Computed values

| Formula | Symmetry | Case | Theory | Remark | Result |
|---|---|---|---|---|---|
| hafnium tungsten titanium oxide HfW2TiO8 | Imm2, orthorhombic | neutral oxygen vacancy defect (v_O) (site 1 of 4), supercell of 36 atoms | PBEsol+U | - | mean density of states in a window of roughly ±0.4 eV centred on E_F 0.383 states/eV per atom |
| Al4AsSb3 | P3m1 | (11-20) surface, 4.3 Å film | LDA | - | conduction band minimum below the vacuum level 3.8 eV |
| Nb2RuAl3 intermetallic | P63/mmc, hexagonal | - | r²SCAN | - | K_0 179 GPa |
| BaRhGe3 | I4mm | (100) surface, 9.0 Å film | PBEsol | - | specific surface energy 0.9 J/m2 |
| Co4CuGa5 intermetallic | P4/mmm, tetragonal | - | r2SCAN+rVV10 | - | mean density of states in a window of roughly ±0.2 eV centred on E_F 0.413 states/eV per atom; spin polarisation near the Fermi level 13.65 %; maximum spin magnetic moment on a single atom 0.704 Bohr magnetons |
| Sc6RuCo intermetallic | I4/mmm, tetragonal | (100) facet, 11.1 Å slab | HSE06 | - | calculated energy band gap 0.0 eV |
| CaAuBiSe3 | P21/m | (100) surface, 15.1 Å film | SCAN+rVV10 | doubtful: it includes the strain energy of another functional's geometry | specific surface energy 0.5 J/m2 |
| dilithium cuprate (Li2CuO2) | C2/m, monoclinic | - | PBEsol+DMFT | - | long-time d-shell moment in the paramagnet (maximum over sites) 0.834 Bohr magnetons; largest instantaneous d-shell moment m_inst 0.932 Bohr magnetons |
| Ti2STe3 | Pm | Bi substituting for Te (site 2 of 3), 1 in 12 | rVV10 | - | energy of substitution 1.2 eV |
| francium potassium silver telluride FrKAg2Te2 | P-3m1, trigonal | substitutional bismuth on the tellurium site (Bi_Te), substitution level 1/8 | PBEsol | - | energy of substitution 1.7 eV |
| Mg3Y3Rh2Zn | P-62m | - | PET-OMAD-S (machine-learned potential) | - | K_0 73 GPa |
| cobalt diselenide (CoSe2) | C2/m, monoclinic | (100) facet, 8.8 Å slab | PBEsol | - | mean density of states in a window of roughly ±0.2 eV centred on E_F 0.614 states/eV per atom |
| chromium selenide bromide (CrSeBr) | Pmmn, orthorhombic | nanosheet, 2 monolayers | r2SCAN+rVV10 | - | valence band maximum below the vacuum level 6.3 eV |
| tin germanide Sn5Ge7 | Cm, monoclinic | substitutional antimony on the tin site (Sb_Sn) (site 2 of 5), substitution level 1/10 | r2SCAN+SOC | - | mean density of states in a window of roughly ±0.4 eV centred on E_F 0.200 states/eV per atom |
| Cu5Co2PtNi6 intermetallic | Cm, monoclinic | - | PET-OMat-S (machine-learned potential) | doubtful: the cell and its end members may not have kept one structure | mixing energy relative to Cu5Co3Ni6 and Cu5Pt3Ni6 in the Cm structure 11.53 meV/atom |
| kyanite (Al2O5Si) | - | substitutional iridium on the silicon site (Ir_Si) (site 2 of 2), substitution level 1/4 | r²SCAN | - | calculated ε(lowest unoccupied) − ε(highest occupied) 1.232 eV |